{"compound": "elemental silicon-I", "system": "nearest-neighbor O_i–Te_Si pair, charge +1, spin 1/2, about Cs symmetry, nucleus: Si with 4 Si at 2.35 to 2.36 Å, 5.75 Å from the atom with the most spin, mean of 2 alike, the higher in isotropic coupling's size of 2 such", "method": "PBEsol on HSE06 geometries", "remark": "probably depends on the cell's size; the isotropic part lacks core polarization", "A_iso(²⁹Si) [MHz]": -22.6, "anisotropic HF interaction constant b for ²⁹Si (defined by A∥ = a + 2b) [MHz]": -0.31}
{"compound": "4H-carborundum", "system": "nearest-neighbor S_C–O_C pair, 4H polytype, charge +1, spin 1/2, on the hexagonal site of C and the hexagonal site of C, about C1 symmetry, nucleus: Si with 3 C at 1.83 to 1.85 Å and 1 S at 2.18 Å, 3.05 Å from the atom with the most spin", "method": "PBEsol on HSE06 geometries", "remark": "probably depends on the cell's size; sensitive to the k-mesh; rough, as it's sensitive to the k-mesh; the isotropic part lacks core polarization", "A_iso(²⁹Si) [MHz]": -7.89, "anisotropic HF interaction constant b for ²⁹Si (defined by A∥ = a + 2b) [MHz]": -4.51}
{"compound": "low quartz (silicon(IV) oxide)", "system": "nearest-neighbor K_i–Mg_Si pair, charge 0, spin 1/2, about C1 symmetry, nucleus: Si with 4 O at 1.60 to 1.63 Å, 1.63 Å from the atom with the most spin", "method": "r²SCAN on HSE06 geometries", "remark": "HSE06, which gave the structure, may spread the hole too far; the isotropic part lacks core polarization", "A_iso(²⁹Si) [MHz]": 25.6, "anisotropic HF interaction constant b for ²⁹Si (defined by A∥ = a + 2b) [MHz]": -0.82}
{"compound": "beta-trisilicon tetranitride", "space_group": "P63/m, hexagonal", "system": "Ir_i, charge -2, spin 1/2, about C3h symmetry, nucleus: Si with 4 N at 1.73 to 1.75 Å, 3.09 Å from the atom with the most spin, mean of 6 alike", "method": "DD-PBE0 on HSE06 geometries", "remark": "this charge is never the stable one; the isotropic part lacks core polarization", "A_iso(²⁹Si) [MHz]": 2.10, "anisotropic HF interaction constant b for ²⁹Si (defined by A∥ = a + 2b) [MHz]": -0.34}
{"compound": "ZrSiO4", "space_group": "I41/amd", "system": "La on Zr's site, charge +1, spin 1, about C1 symmetry, nucleus: Si with 4 O at 1.60 to 1.65 Å, 1.65 Å from the atom with the most spin", "method": "r²SCAN on HSE06 geometries", "remark": "the defect's images may have set the spin's place; the isotropic part lacks core polarization", "A_iso(²⁹Si) [MHz]": 12.1, "anisotropic HF interaction constant b for ²⁹Si (defined by A∥ = a + 2b) [MHz]": -0.41}
{"compound": "zinc-blende SiGe", "system": "Mn_i, an ordered alloy, charge 0, spin 3/2, about C3v symmetry, nucleus: Si with 4 Ge at 2.39 to 2.48 Å and 1 Mn at 2.45 Å, 2.45 Å from the atom with the most spin, mean of 3 alike", "method": "DFT-HSE06", "remark": "the ground state is unsure; the isotropic part lacks core polarization", "A_iso(²⁹Si) [MHz]": 29.5, "anisotropic HF interaction constant b for ²⁹Si (defined by A∥ = a + 2b) [MHz]": 2.00}